| Crystal | Space group | Case | Method | Remark | Surface energy [J/m²] | experiment |
|---|---|---|---|---|---|---|
| AuTeI (001) surface | P2_1/c, #14 | 7.1 Å thick film | r2SCAN meta-GGA | - | 0.15 | - |
| Al4TaTi (010) surface | Amm2, #38 | 7.9 Å thick film | optB88-vdW | doubtful: it includes the strain energy of another functional's geometry | 1.82 | - |
| NbMo2 | Fmmm | (100) surface, 7.9 Å film | r2SCAN meta-GGA | doubtful: it includes the strain energy of another functional's geometry | 3.27 | - |
| AlIn | P4/mmm | (101) surface, 7.7 Å film | DFT-LDA | doubtful: it includes the strain energy of another functional's geometry | 0.58 | - |
| B2NP | R3m | (11-20) surface, 4.4 Å film | MACE-MPA-0 (machine-learned potential) | - | 0.90 | - |
| D03 Fe3Si (110) surface | - | 3.9 Å thick film | MACE-MPA-0 (machine-learned potential) | - | 2.17 | - |
| FeTi (110) surface | Pm-3m, #221 | 12.4 Å thick film | MACE-MPA-0 (machine-learned potential) | - | 2.39 | - |
| SrAg2As2 | P4/nmm | (100) surface, 11.0 Å film | DFT-LDA | doubtful: it includes the strain energy of another functional's geometry | 0.89 | - |
| TiO2 | Pnma | (001) surface, 18.0 Å film | rigid-ion Morse (force field) | doubtful | 0.76 | TiO2 (rutile, P42/mnm): mean surface energy = 2.2 J/m² (anhydrous surface) |
| TiSiO4 | Cmmm | (100) surface, 9.5 Å film | revTPSS | doubtful: it includes the strain energy of another functional's geometry | 0.94 | - |
| ordered Mg0.2Zn0.8S (11-20) surface | R3m, #160 | 5.8 Å thick film | DFT (PBE) | - | 0.45 | - |
| Pd3Pt2 (100) surface | C2/m, #12 | 12.1 Å thick film | DFT (PBE) | - | 1.55 | - |